formula  case  theory  remark  result
surface reaction CCC_ads → C2_ads + C_ads over Mo(110)  -  r2SCAN+rVV10//rev-vdW-DF2  not checked against measurements  reaction energy (each species adsorbed separately) -0.87 eV
wurtzite-phase GaN  relaxed lattice, no epitaxial constraint  r2SCAN+rVV10  not checked against measurements  longitudinal sound speed along c at open circuit 8.17 km/s
a-InGaZnO (In:Ga:Zn = 4:1:1)  O atom (bonded to 3 In and 1 Zn; 3.96 Å from the defect) at an O vacancy holding two H (charge +2; as one H on metal and a hydroxyl; the missing O was bonded to 2 In, 1 Ga and 1 Zn; nearest metals In at 1.6 Å, Ga at 2.4 Å, In at 2.5 Å, Zn at 2.8 Å and In at 3.7 Å)  DFT (r2SCAN)  such values missed their lab check; a learned potential made the glass  quadrupole coupling C_Q of ¹⁷O 1.46 MHz; field-gradient asymmetry η 0.23
the reaction SiH2Cl* → SiHCl* + H* on Si-terminated tetragonal MoSi2(112)  -  RPBE//rev-vdW-DF2  no saddle, as the path falls straight to the products  energy of the proposed path's top above the adsorbed reactant 0.60 eV
second intermediate in the cleavage of the Mo–O bond of the MoO₃ cluster model MoO₂(OH)-OMoO₂OH by HF₂⁻ in aqueous solution  3 further explicit waters, etchant at 1 mol/L, a path on which the metal first binds the new group; at this point: with the bond whole and a new group other than water on the metal  B3LYP-D4/C-PCM  -  Mo-O distance (bond to the leaving group) 1.920 Å
pair of neutral Cu and Ru atoms in vacuum  pair energy minus the sum of the isolated-atom energies, lowest state found  scalar-relativistic CCSD(T)  not checked against measurements  interaction energy (1.8 Å apart) 1.254 eV; interaction energy (2 Å apart) -0.822 eV; interaction energy (2.2 Å apart) -1.600 eV
Cu₂O(100) with a bridging OH density of 5.6 nm⁻², as a model of the native oxide on Cu  reaction Hf(NMe2)4 → Hf(NMe2)3* + NMe2* (Hf(NMe2)4 = tetrakis(dimethylamido)hafnium) at a full inhibitor layer of bis(dimethylamino)dimethylsilane (bound by SiMe2(NMe2)2 + H* → SiC4H12N* + C2H7N; 1.4 per nm²), 1.43 nm² of surface per supercell  optB88-vdW//r2SCAN+rVV10  not checked against measurements; from a constrained structure, not a true saddle  transition-state energy (relative to the separated reactants) 0.95 eV; activation barrier (from the adsorbed state) 2.08 eV
lone platinum adatom on suspended monolayer 1H-MoSe₂ with a molybdenum monovacancy  -  HSE06+rVV10 on r2SCAN+rVV10 geometries  the same calculation in r2SCAN+rVV10 missed its lab check  binding energy (at its deepest site, against the free atom, positive if bound) 8.51 eV; energy relative to the free atom (at the transition state for passing through) -8.31 eV; energy relative to an adatom on the pristine sheet (at its deepest site) -5.68 eV; energy relative to an adatom on the pristine sheet (at the transition state for passing through) -5.47 eV